According to r²SCAN+rVV10, NbPt2Se4Te2 (Cm, No. 8) (under uniaxial strain of +0.5% in the [010] direction) has a maximum first-shell Se–neighbour separation r_max of 2.670 Å and an avg. transverse strain εT of -0.215 %.